First-principles data

Calculations on an O atom (bonded to 2 In and 1 Ga; to 3 In and 1 Ga without the defect; 1.97 Å from the defect) at interstitial H (charge -1; as a hydroxyl; nearest metals Zn at 2.4 Å, Ga at 2.4 Å, Zn at 2.5 Å, In at 2.7 Å and In at 2.8 Å) in amorphous InGaZnO4 with HSE06 on r²SCAN geometries (remark: such values missed their lab check; a learned potential made the glass; metals trap two of the electrons, and in HSE06 such forms are almost never as stable as charge +1; the sign means little, as η is near 1) yield a ¹⁷O QCC (C_Q) of -3.70 MHz.